Computed values

As2 Si1 (Pnma, No. 62) / r2SCAN+D4 with independent particles and HSE06's gap, where absorption reaches 1 per μm / optical absorption edge taken at α = 1 μm⁻¹: 1.95 eV
dolomite-type SrSn(BO3)2 / r2SCAN with independent particles and HSE06's gap, where absorption reaches 1 per μm (remark: by direct transitions alone, 0.55 eV above the indirect gap) / optical absorption edge taken at α = 1 μm⁻¹: 6.35 eV